Computed values

compound, symmetry, case, theory, remark, energy of substitution [eV]
Mg2Cd3Zn3S8, "Pm, No. 6", "Cu on the Mg site (CuMg) (site 2 of 2), 1 in 4", N12, doubtful: it includes the strain energy of another functional's geometry, 3.00
ScAlGe, "I4/mmm, No. 139", "Pb on the Ge site (PbGe), 1 in 10", BEEF-vdW, doubtful: it includes the strain energy of another functional's geometry, 1.49
Sn2S3, -, "P on the S site (PS) (2-fold site) in a sheet, 1 in 18", r2SCAN+D3(BJ), -, 2.06
NaMnBi, "P4/nmm, No. 129", "Sn on the Bi site (SnBi), 1 in 8", MS-B86bl, doubtful: it includes the strain energy of another functional's geometry, 0.68